Computed values

LuNbN2 (#194)
functional: r2SCAN
Pugh's ratio B/G: 1.39
P-wave velocity V_P: 6.96 km/s
v_t: 4.21 km/s
mean acoustic wave velocity: 4.65 km/s
Debye temperature θ_D: 611 K
theoretical minimum κ_L: 1.7 W/m·K

SrCaSmBiO6 (P-1)
functional: r2SCAN
density-of-states mass of conduction electrons: 0.64 m_0
effective density of states for electrons at T = 300 K: 1.3e+19 cm⁻³
energy separation to the next conduction band: 0.07 eV
m_h*: 2.8 m_0
valence-band density-of-states effective mass: 5.0 m_0
N_v at 300 K: 2.8e+20 cm⁻³

Cs2UI2Br4 (#139)
functional: r²SCAN+U
abs(m_spin) on U (SOC): 1.81 μB
total spin mag. moment incl. SO coupling: 1.88 μB per formula unit

MgIn (#51)
functional: r2SCAN
E_form: -0.1 eV atom⁻¹

CaPd4Al8 (#139)
functional: r2SCAN
reflectance at 450 nm: 52 %
reflectance at 550 nm: 51 %
reflectance at 633 nm: 54 %
reflectance at 650 nm: 56 %

BaLaZrN3 (P21/m)
functional: r2SCAN
Zr 4d orbital occupancy per atom: 2.2
centroid of the occupied Zr 4d PDOS (E_VBM = 0): -2.69 eV
N 2p orbital occupancy per atom: 4.2
centroid of the occupied N 2p PDOS (E_VBM = 0): -1.85 eV

BaAg2SnGe (#107)
functional: r2SCAN
E_form: -0.4 eV atom⁻¹

NaCdGaF6 (#163)
functional: r2SCAN
Cd 4d orbital occupancy per atom: 10
centroid of the occupied Cd 4d PDOS (E_VBM = 0): -4.30 eV
Ga 4s orbital occupancy per atom: 0.4
centroid of the occupied Ga 4s PDOS (E_VBM = 0): -4.85 eV
Ga 4p orbital occupancy per atom: 0.5
centroid of the occupied Ga 4p PDOS (E_VBM = 0): -2.65 eV

MoSi (#129)
functional: r2SCAN
mean Mo Bader volume: 14.8 Å3
mean Si Bader volume: 13.1 Å3

Ta5Se2 (I4/mmm)
functional: r²SCAN+rVV10
ħω_p: 3.72 eV
root mean square (RMS) electron velocity on the Fermi surface: 4.09 ×10⁵ m/s
resistivity–mean free path product (ρλ): 15.7 ×10⁻¹⁶ Ω m²
ω_p,min: 2.17 eV
largest intraband plasma frequency: 4.29 eV
best-axis ρλ: 11.9 ×10⁻¹⁶ Ω m²

Rb2AgHg (P21/m)
functional: r2SCAN
E_form: -0.1 eV atom⁻¹

C6H4N3Cl (#2)
functional: r²SCAN+rVV10
E_form: 0.0 eV atom⁻¹